HISS run on FeRhCoSi [F-43m] (remark: doubtful: the cell is unstable against strain in DFT) finished: speed of sound (longitudinal, polycrystalline) = 6.590 km s⁻¹, S-wave velocity of the polycrystalline material = 3.586 km s⁻¹, ΘD (elastic) = 516.3 K
PBEsol run on SrAg2GaAl [Imm2] finished: speed of sound (longitudinal, polycrystalline) = 3.778 km s⁻¹, S-wave velocity of the polycrystalline material = 1.702 km s⁻¹, ΘD (elastic) = 205.7 K